First-principles data

1. MoCrCl₄F₂ (#83): r2SCAN meta-GGA magnetisation μ0M in r2SCAN 0.00 T
2. Ta2VIr3 (P63/mmc): r2SCAN meta-GGA energy of formation -0.6 eV/atom
3. In₂Lu₄O₉ (#12): HSE06 hybrid DFT calculated band gap 4.2 eV
4. Ir₃Os₆Ta (#11): GGA-PBE net moment 0.0 μB/atom
5. CaO₄ (#12): r2SCAN meta-GGA energy of formation -1.2 eV/atom
6. LuSF (#129): r2SCAN meta-GGA bulk modulus 122 GPa
7. Ba₂Na₁₀O₇ (#8): r2SCAN meta-GGA calculated band gap 2.3 eV
8. Hf₂CaSrO₆ (#26): r2SCAN meta-GGA density 7.31 g/cm³, energy above competing phases 10 meV/atom, cohesive energy 7.01 eV/atom
9. MoLu₂O₆ (#142): r2SCAN meta-GGA energy of formation -3.1 eV/atom
10. PtNiF₆ (#148): r²SCAN+U calculated band gap 2.8 eV
11. Lu2Co3Rh3B4 (P2/m): r2SCAN meta-GGA density 10.43 g/cm³, energy above competing phases 34 meV/atom, cohesive energy 5.92 eV/atom, states at Fermi level 0.28 per eV per atom
12. Mo₂FeMgO₈ (#12): r²SCAN+U energy of formation -2.1 eV/atom